Q: What does r2SCAN+U with 3 eV on V give for the (001) surface of BaV4O10 (P-1) (on: cation, u: V 3)?
A: The H2O adsorption energy (ΔE_ads) at a cationic metal or metalloid center is -0.54 eV, the NH3 adsorption energy (ΔE_ads) at a cationic metal or metalloid center is -0.65 eV and the H2O adsorption energy minus NH3 adsorption energy on a metal/metalloid cation is 0.11 eV.

Q: What does r2SCAN+U give for a VCrO3(01-12) slab (R3c) (remark: with the H2O split)?
A: The H2O adsorption energy (ΔE_ads) at a cationic metal or metalloid center is -1.36 eV and the CO adsorption energy minus H2O adsorption energy on a metal/metalloid cation is 0.44 eV.

Task: estimate the r2SCAN+U result for an inverse spinel diiron nickel tetraoxide(110) slab (Imma) (remark: with the H2O split).
Answer: H2O adsorption energy (ΔE_ads) at a cationic metal or metalloid center -1.31 eV and CO adsorption energy minus H2O adsorption energy on a metal/metalloid cation 0.73 eV

Task: estimate the r2SCAN result for a beta-lithium orthophosphate(110) slab.
Answer: H2O adsorption energy (ΔE_ads) at a cationic metal or metalloid center -0.78 eV, NH3 adsorption energy (ΔE_ads) at a cationic metal or metalloid center -0.65 eV and H2O adsorption energy minus NH3 adsorption energy on a metal/metalloid cation -0.13 eV

Task: estimate the r2SCAN+U result for the (001) surface of LiCr(PO4)F (P-1) (on: cation).
Answer: H2O adsorption energy (ΔE_ads) at a cationic metal or metalloid center -1.21 eV

Q: What does r2SCAN give for a Ca4SrO5(10-110) slab (R-3m) (on: cation) (remark: with the H2O split)?
A: The H2O adsorption energy (ΔE_ads) at a cationic metal or metalloid center is -1.49 eV.

Task: estimate the r2SCAN+U result for an Al3CoO6(01-12) slab (R3) (remark: with the H2O split).
Answer: H2O adsorption energy (ΔE_ads) at a cationic metal or metalloid center -1.54 eV and H2O adsorption energy minus NH3 adsorption energy on a metal/metalloid cation 0.02 eV

Q: What does r2SCAN+U give for a Mn8BaO16(10-1) slab (P2/c)?
A: The H2O adsorption energy (ΔE_ads) at a cationic metal or metalloid center is -1.17 eV, the NH3 adsorption energy (ΔE_ads) at a cationic metal or metalloid center is -1.08 eV and the H2O adsorption energy minus NH3 adsorption energy on a metal/metalloid cation is -0.09 eV.

Task: estimate the r2SCAN+U with 0 eV on Ti result for the (110) face of ferrous dititanate (FeTi2O5) (Cmcm) (on: cation, u: Ti 0) (remark: with the H2O split).
Answer: H2O adsorption energy (ΔE_ads) at a cationic metal or metalloid center -0.99 eV and H2O adsorption energy minus NH3 adsorption energy on a metal/metalloid cation 0.07 eV

Q: What does r2SCAN+U give for a MnCa3O4(31-1) slab (C2/m)?
A: The H2O adsorption energy (ΔE_ads) at a cationic metal or metalloid center is -1.21 eV, the CO adsorption energy (ΔE_ads) at a cationic metal or metalloid center is -0.26 eV and the CO adsorption energy minus H2O adsorption energy on a metal/metalloid cation is 0.95 eV.

Task: estimate the r2SCAN result for a Ta6Rb8O19(101) slab (I4/m).
Answer: H2O adsorption energy (ΔE_ads) at a cationic metal or metalloid center -1.19 eV, NH3 adsorption energy (ΔE_ads) at a cationic metal or metalloid center -0.56 eV and H2O adsorption energy minus NH3 adsorption energy on a metal/metalloid cation -0.63 eV

Q: What does r2SCAN+U give for the (010) surface of La18Ni12O41 (Cm) (remark: with the H2O split)?
A: The H2O adsorption energy (ΔE_ads) at a cationic metal or metalloid center is -1.58 eV and the CO adsorption energy minus H2O adsorption energy on a metal/metalloid cation is 1.28 eV.

Q: What does r2SCAN give for a MgCaGeO4(100) slab (Pnma) (remark: with the H2O split)?
A: The H2O adsorption energy (ΔE_ads) at a cationic metal or metalloid center is -1.30 eV and the H2O adsorption energy minus NH3 adsorption energy on a metal/metalloid cation is -0.26 eV.

Q: What does r2SCAN give for the (0001) face of barium hypomanganate (Ba3Mn2O8) (R-3m)?
A: The H2O adsorption energy (ΔE_ads) at a cationic metal or metalloid center is -0.86 eV, the CO adsorption energy (ΔE_ads) at a cationic metal or metalloid center is -0.28 eV and the CO adsorption energy minus H2O adsorption energy on a metal/metalloid cation is 0.58 eV.

Q: What does r2SCAN+U give for a β-manganese(II) pyrovanadate(110) slab?
A: The H2O adsorption energy (ΔE_ads) at a cationic metal or metalloid center is -0.87 eV, the NH3 adsorption energy (ΔE_ads) at a cationic metal or metalloid center is -1.02 eV and the H2O adsorption energy minus NH3 adsorption energy on a metal/metalloid cation is 0.15 eV.

Q: What does r2SCAN give for the (111) surface of Sc3RhO6 (Ia-3) (on: cation) (remark: with the H2O split)?
A: The H2O adsorption energy (ΔE_ads) at a cationic metal or metalloid center is -1.38 eV and the CO adsorption energy minus H2O adsorption energy on a metal/metalloid cation is -0.68 eV.